Calculated properties

According to DFT (PBEsol), substitutional Ru on the Fe site in YFe<sub>2</sub>Ge<sub>2</sub> [I4/mmm] (1 in 10) (remark: doubtful) has a lattice parameter a of 3.974 Å, a lattice parameter c of 9.933 Å, a doped-site bond distance d<sub>avg</sub>, averaged over the 4 nearest neighbours of 2.388 Å and a volumetric strain based on volume per atom of 1.373 %.
According to r2SCAN+rVV10, substitutional As on the Te site (site 1 of 7) in ordered WS<sub>0.25</sub>Te<sub>1.75</sub> [P3m1] (1 in 28) has a lattice parameter a of 3.482 Å, a lattice parameter c of 27.92 Å, a doped-site bond distance d<sub>avg</sub>, averaged over the 3 nearest neighbours of 2.535 Å and a volumetric strain based on volume per atom of -0.652 %.
At the r2SCAN meta-GGA level, La<sub>4</sub>AsTe<sub>3</sub> [R-3m] shows a lattice parameter a of 4.507 Å, a lattice parameter c of 45.13 Å, a density ρ of 6.359 g/cc, a mean nearest-neighbour distance of 3.172 Å and a shortest interatomic distance of 3.071 Å.
According to r2SCAN meta-GGA, La substituting for Yb in Yb4Os7Ge6 [Im-3m] (1 in 8) has a lattice parameter a of 8.308 Å and a volumetric strain based on volume per atom of 1.442 %.
According to r2SCAN meta-GGA, Cd substituting for Ga (next to 6 Ga and 6 Ti) in Ti3TaGa2N2 [P3m1] (1 in 8) has a lattice parameter a of 3.011 Å, a lattice parameter c of 13.53 Å, a doped-site bond distance d<sub>avg</sub>, averaged over the 12 nearest neighbours of 2.927 Å and a volumetric strain based on volume per atom of 1.415 %.
At the r2SCAN meta-GGA level, TiWCr<sub>2</sub>N<sub>2</sub> [P4mm] shows a lattice parameter a of 2.940 Å and a lattice parameter c of 7.217 Å.
At the r2SCAN meta-GGA level, Ba<sub>6</sub>PtS<sub>5</sub> [C2/m] shows a lattice parameter a of 7.862 Å, a lattice parameter b of 13.62 Å and a lattice parameter c of 7.864 Å.
At the r2SCAN meta-GGA level, Ta substituting for Zr in Zr2Pd9Al [P4/mmm] (1 in 4) shows a lattice parameter a of 3.955 Å, a lattice parameter c of 11.78 Å, a doped-site bond distance d<sub>avg</sub>, averaged over the 12 nearest neighbours of 2.777 Å and a volumetric strain based on volume per atom of -0.952 %.
According to DFT (PBEsol), MnCu<sub>2</sub>Ga [Fm-3m] has a lattice parameter a of 5.839 Å, a density ρ of 8.402 g/cc, a mean nearest-neighbour distance of 2.528 Å and a shortest interatomic distance of 2.528 Å.
At the r2SCAN meta-GGA level, substitutional As on the Au site in δ-AuSn (1 in 16) shows a lattice parameter a of 4.367 Å, a lattice parameter c of 5.611 Å, a doped-site bond distance d<sub>avg</sub>, averaged over the 8 nearest neighbours of 2.899 Å and a volumetric strain based on volume per atom of 0.707 %.
At the r2SCAN meta-GGA level, substitutional Mg on the Be site in Li<sub>2</sub>BeSiTe<sub>4</sub> [I-4] (1 in 4) shows a lattice parameter a of 6.345 Å, a lattice parameter c of 11.26 Å, a doped-site bond distance d<sub>avg</sub>, averaged over the 4 nearest neighbours of 2.752 Å and a volumetric strain based on volume per atom of 2.799 %.
According to r2SCAN meta-GGA, FeGaGe [Fddd] has a lattice parameter a of 4.810 Å, a lattice parameter b of 8.565 Å and a lattice parameter c of 16.62 Å.